Calculated properties

Task: estimate the PBEsol result for AlB2-type scandium diboride [P6/mmm] (remark: not checked against measurements).
Answer: total Fermi surface area, summed over both spins 31.5 Å⁻², average carrier speed at the Fermi level 6.36 ×10⁵ m/s and density of states at the Fermi level 0.319 states/(eV atom)

Q: What does rev-vdW-DF2//r2SCAN+rVV10 give for the reaction Sn(CH3COO)* + CH3COOH(g) → Sn(CH3COO)2* + H* (on O) at a top Sn atom (originally bonded to 5 O) on (110)-oriented rutile SnO2 with a bare surface (cell area 1.29 nm²) (remark: not checked against measurements; a state may be metastable; sensitive to the slab's thickness)?
A: The ΔE_rxn for the ligand-uptake step is -0.81 eV.

Q: What does rev-vdW-DF2 give for *CHCHCHC → *CCHCHC + *H on the N/Ti-terminated TiN(100) facet?
A: The length of the breaking C-H bond in the transition state is 1.76 angstrom, the magnitude of the imaginary vibrational wavenumber at the saddle point, slab kept rigid is 703 1/cm, the net QTAIM charge on the adsorbate in the transition state is -0.71 e and the ZPE correction to E_a,fwd is -0.15 eV.

Q: What does r2SCAN on r2SCAN+rVV10 geometries give for a surface O atom (bonded to 3 Cu; level with the surface's top heavy atom; one of 4 alike) of bare Cu2O(111) surface (remark: another termination may be more stable; the surface is metastable, as it has a lower form)?
A: The net Bader charge of the oxygen atom in the ground state is -1.03 e and the final-state Bader charge of O, including the core-hole charge is -0.69 e.

Task: estimate the r2SCAN+rVV10//PBE0-D3(BJ) result for the gas-phase reaction SiI3N(CH3)2 → SiIN(CH3)2 + I2 (remark: the same calculation in ωB97M-V missed its lab check on main-group barriers; the saddle lies below the separated products).
Answer: ΔH‡ at 298 K for one step 235.2 kJ mol⁻¹

Task: estimate the HSE06 on r2SCAN geometries result for an In atom (with a share of the trapped electrons; neighbours O at 2.13 and 2.42 Å; nearest metal Zn at 3.34 Å; 2.55 Å from the defect) at interstitial H (charge -1; as a hydroxyl; nearest metals Zn at 2.4 Å, In at 2.6 Å, In at 2.6 Å, In at 2.9 Å and Zn at 3.2 Å) in InGaZnO4 (amorphous, low density, 4.75 g/cm³) (remark: such values missed their lab check, which had only other elements; a learned potential made the glass; it may ionize in a larger cell; metals trap two of the electrons, and in HSE06 such forms are almost never as stable as charge +1).
Answer: ¹¹⁵In NQCC (C_Q) -453 MHz and electric-field-gradient (EFG) asymmetry η 0.48

Task: estimate the r2SCAN+rVV10//rev-vdW-DF2 result for the ring-opening step cyclo[CCCCHCHCH]* -> CCHCHCHCC* on the Mo(321) surface (remark: not checked against measurements).
Answer: ΔE_r (each adsorbed species calculated separately) -1.01 eV

Q: What does B3LYP-D4/C-PCM with 12 explicit outer waters give for the aqueous C6H5O⁻ ion (singlet; ligand, in any protonation state: phenolate)?
A: The average hydrogen-bond number ⟨N_HB⟩ (donor: solute, acceptor: outer waters) is 0.0 and the average number of solute–outer water hydrogen bonds with the solute as acceptor is 4.